transition-state theory on rev-vdW-DF2//r2SCAN+rVV10 predicts that tetrakis(dimethylamido)hafnium adsorbed on a full inhibitor layer of CF3COOH (bound by CF3COOH + OH* → C2O2F3* + H2O; 4.2 per nm²), less one molecule per cell, on amorphous HfO2 surface bearing 6.7 OH groups per nm² (1.19 nm² cell) (remark: not checked against measurements; one patch of a glass that a learned potential made; with estimated vibrations) has a 150 °C rate constant for desorption as the intact molecule, as log10(k/s⁻¹) of 11.9.
HSE06 on r2SCAN geometries gives an O atom (bonded to 3 In and 1 Zn; 2.96 Å from the defect) at an O vacancy (charge +2; the missing O was bonded to 2 In and 1 Zn; nearest metals In at 2.6 Å, In at 2.6 Å, Zn at 2.9 Å, Ga at 3.1 Å and In at 3.5 Å) in amorphous In-Ga-Zn-O (In:Ga:Zn = 3:1:1) (remark: such values missed their lab check; a learned potential made the glass; includes a lasting rearrangement of the glass) a ¹⁷O quadrupolar coupling constant C_Q of -3.21 MHz.
hybrid DFT (HSE06) gives a W_Zr center in tetragonal zirconium dioxide a shortest W–O separation, defect charge +2 of 1.82 Å, a displacement of W from the lattice site in charge state +2 of 0.21 Å, a shortest W–O separation, defect charge +1 of 1.86 Å, a displacement of W from the lattice site in charge state +1 of 0.18 Å, a shortest W–O separation, defect charge 0 of 2.02 Å and a displacement of W from the lattice site in charge state 0 of 0.00 Å.
scalar-relativistic Hartree-Fock gives a pair of neutral Mg and K atoms in vacuum (lowest electronic state found, head-on collision, by centre-of-mass energy) (remark: not checked against measurements) a closest-approach distance at 1000 eV of 0.4159 Å and a closest-approach distance at 3000 eV of 0.2516 Å.
RPA@PBEsol//r2SCAN+rVV10 predicts that MeNH2 adsorbed on bare Mo(110) (coverage 0.89 per nm², intact) (remark: not checked against measurements) has an adsorption energy E_ads (negative = exothermic) of -1.20 eV.
ωB97M-V/SMD//B3LYP-D4 predicts that Si–Ge bond oxidation by aqueous HO2⁻ in the Si(OSiH3)2(GeH3)-GeH3 cluster model of native-oxide-covered SiGe (3 further explicit waters, etchant at 1 mol/L, multistep oxidation) (remark: this method missed its lab check; rough, as its top isn't a saddle; ωB97M-V's barriers for Ge and SiGe are far above those from measured etch rates) has a gas-phase electronic energy term in the Gibbs free energy barrier ΔG‡ at 25 °C of -59.5 kJ mol⁻¹, an implicit solvation contribution to the free energy barrier at 25 °C of 31.8 kJ mol⁻¹, a zero-point correction to the Gibbs free energy barrier at 25 °C of 6.4 kJ mol⁻¹, a thermal enthalpy term in the activation free energy at 25 °C of 0.0 kJ mol⁻¹ and a contribution of the entropy of activation to ΔG‡ at 25 °C (−TΔS‡) of 54.7 kJ mol⁻¹.
r2SCAN+rVV10 predicts that ZrO2:Mg (3.12 cat%) in the monoclinic P21/c phase with compensating V_O on 1.56% of sites (clamped to the polar phase's (111) plane at +3% biaxial strain, in its own lowest orientation, one quasi-random Zr31MgO63 cell) (remark: not checked against measurements; the polar phase is strongly distorted) has an energy referenced to the polar Pca21 film of -42.8 meV per formula unit.
PBEsol ΔSCF on r2SCAN+rVV10 geometries gives a surface N atom (bonded to 2 H and Si, and to Hf of the adsorbate; donating an H bond to N; 0.1 Å above the adsorbate-free surface's top heavy atom; one of 3 alike) beside the adsorbed product of the step N-H* + Hf(OMe)4 → N-Hf(OMe)3* + MeOH on β-Si3N4(0001) with 6.0 NH2 and 6.0 NH per nm² (coverage 0.67 per nm²) (remark: its lab check passed, but had no case like this; the product may have lower forms) a N 1s core ionization energy (relative to the vacuum level of the surface with no adsorbate, calibrated using one experimental peak) of 402.22 eV and a N 1s binding energy shift relative to the substrate peak of 1.66 eV.